First-principles data

amorphous SiO2 with 4.1 OH per nm², C atom (in a molecule with no bond to the surface; bonded to 2 H, N and C; one of 3 alike) of intact adsorbed NEt3, coverage 0.69 per nm² by r2SCAN+rVV10 (remark: one small patch, and a learned potential made the glass; the surface is metastable, as it has a lower form; at best metastable, as a reacted form is lower) -> smallest bond length d(C–H) 1.09 angstrom, d_max(C–H) 1.10 angstrom, bond length d(C-N) 1.47 angstrom, r(C-C) 1.52 angstrom, height z (z = 0 at the top heavy atom of the adsorbate-free surface) 2.4 angstrom
Zn in place of one Si atom 4.1 Å below the Si-terminated NbSi2(10-12) surface by r2SCAN+rVV10 on rescaled rev-vdW-DF2 geometries (remark: the same calculation in rev-vdW-DF2 missed its lab check on pure metals) -> Zn-for-Si substitution energy vs. solid zinc and silicon 1.15 eV
aqueous Ga(OH)2(H2O)-AsH2 + H3PO4 reaction (Ga–As cleavage, GaAs cluster model), no further explicit waters, etchant at 1 mol/L, a path on which the metal first binds the new group by ωB97M-V/C-PCM//B3LYP-D4 (remark: this method missed its lab check; the change with temperature is unreliable; the metal has fewer neighbors than in many solids, so may react far more easily than its film; the metal may hold too few waters; ωB97M-V's barriers on metals are below measured ones) -> common logarithm of the transition-state theory (TST) rate per bond per second in 1 molar etchant at 80 °C 0.2, common logarithm of the transition-state theory (TST) rate per bond per second in 1 molar etchant at 160 °C 2.5
WOI4* → WOI3* + I* on the Si-terminated tetragonal WSi2(112) surface by optB88-vdW//rev-vdW-DF2 (remark: the same calculation in rev-vdW-DF2 missed its lab check; the surface itself rearranges) -> activation barrier relative to the adsorbed reactant 0.14 eV, transition-state energy relative to the gas-phase reactant -3.49 eV